First-principles data

| Formula | Symmetry | Case | experiment | Functional | Remark | Result |
|---|---|---|---|---|---|---|
| Ir2CaO6 | P-31m | - | - | HSE12s | - | maximum local spin moment 1.054 μ_B |
| LaNaOSe | P4/nmm | - | - | BLYP | doubtful: it includes the strain energy of another functional's geometry | formation energy -2.41 eV/atom |
| MgCdSTe | Pmm2 | - | - | PBEsol | doubtful | static relative permittivity 9.2 |
| CuBa2LiO4 | P4/mmm | - | - | PBEsol | doubtful | direction-averaged optical dielectric constant 5.663; orientationally averaged refractive index in the long-wavelength limit 2.380 |
| Rh3AsP | I2_12_12_1 | +1.6% biaxial strain in the (100) plane | - | HISS | - | density of states within about 0.2 eV of the Fermi energy 0.312 states/eV per atom; ΔE vs. the undeformed cell 7.943 meV/atom; mean in-plane stress (negative in compression) 5.482 GPa |
| CaMgRh2C2 | Fmmm | - | - | PBEsol | - | formation energy 0.13 eV/atom |
| Rb2TiF4Cl2 | C2/m | - | - | TM | - | cell volume per atom 19.9 A^3/atom |
| RhMo2Nb2Ta | I4mm | at 8 GPa | - | HSE06 | - | cell volume per atom 15.8 A^3/atom |
| NbTa | P2_1/m | - | - | HSEsol | - | density of states within about 0.2 eV of the Fermi energy 1.048 states/eV per atom; average electron speed at the Fermi level 4.659 10⁵ m/s |
| Cd3HgTe4 | Pmm2 | - | Cd0.75Hg0.25Te (alloy, F-43m): optical gap 1.15 eV (film, electrodeposited as x = 0.72, annealed at 300 C with Hg loss, optical absorption) | HSE06 | - | theoretical bandgap 1.06 eV |
| Ga4BAs5 | I-4m2 | +2% uniaxial strain along [100] | - | HSE06 | - | c lattice constant 27.73 Å; ρ 5.220 g/cc; mean nearest-neighbour (NN) spacing 2.371 Å; d_min(B–first shell) 2.228 Å; longest center-to-vertex distance in the B coordination polyhedron 2.260 Å; mean lateral strain ε_lat -0.410 % |
| BiCdMgLi2Sb | Pmm2 | - | - | PBEsol | - | cell volume per atom 25.0 A^3/atom |